Crystal, System, Method, Remark, Average Zn-O bond length to the surface before the kick [Å], Zinc–chlorine bond length to the surface before the kick [Å], "q(Zn) of the kicked atom (Bader partitioning, before recoil) [e]", Average QTAIM charge of the Cl atoms directly bonded to it before the impulse [e], Average QTAIM charge of the O atoms directly bonded to it before the impulse [e]
"rearranged form of amorphous InGaZnO4 with OH, then modified (OH replaced by Cl: 3.4 per nm²)", "recoil ejection of Zn from the surface, kick along the outward normal to the Zn atom, which has 3 Zn-O and 1 Zn-Cl bonds to the surface and lies 1.79 Å below the highest atom, 1.16 nm² cell at 0 K", r2SCAN meta-GGA, a learned potential made the glass, 1.98, 2.32, 1.25, -0.60, -1.26